According to r²SCAN, the 24 In atoms in amorphous multicomponent oxide with In, Ga and Zn cations in a mole ratio of 2:3:1 (undefected host, quenched structure no. 3) (remark: such values missed their lab check, which had only other elements; a learned potential made the glass) has a mean absolute ¹¹⁵In quadrupolar coupling constant C_Q over all sites of 205 MHz, an average absolute ¹¹⁵In NQCC (C_Q) across the 3 sites bonded to 5 O atoms of 298 MHz and an average absolute ¹¹⁵In NQCC (C_Q) across the 19 sites bonded to 6 O atoms of 180 MHz.